Calculated properties

LiMg15Al2Te18 (P-1, No. 2); HSE06; theoretical band gap: 2.93 eV
Sr4Ca2Hf3O10S2 (P21/c); r2SCAN; theoretical band gap: 3.39 eV
RbAgIn2O4 (P-6m2, No. 187); HSE06; theoretical band gap: 2.19 eV
Li2PbO3 (C2/m); G0W0 with spin-orbit coupling; theoretical band gap: 3.39 eV
SrMn3InAl7Te16 (P1, No. 1); HSE06; theoretical band gap: 1.86 eV
MnAuHg (P4/nmm); r2SCAN; theoretical band gap: 0.00 eV
Ag16PbCd8Ge7S32 (P1); r2SCANh; theoretical band gap: 1.59 eV
AuHf18Sn5O48 (P2); r2SCAN; theoretical band gap: 0.75 eV
CaHgMo2O8 (I-4, No. 82); HSE06; theoretical band gap: 3.30 eV
Bi4MgO8 (P-1, No. 2); HSE06; theoretical band gap: 1.71 eV
TaSbO4F2 (C2/m, No. 12); HSE06; theoretical band gap: 5.11 eV
ThPa3V5Si3O28 (P1, No. 1); HSE06; theoretical band gap: 4.15 eV
Tl3TaSe4 (I-43m, No. 217); HSE06; theoretical band gap: 2.79 eV
Ni2RuTaRe2O11F (Amm2, No. 38); r2SCAN; theoretical band gap: 0.00 eV
NaSr4SnSe2S2 (P2/c, No. 13); HSE06; theoretical band gap: 1.90 eV
LiNbO3-type MgTiO3 (R3c, No. 161); HSE06; theoretical band gap: 5.18 eV [experiment: MgTiO3 (R-3): band gap 3.7 eV (298 K)]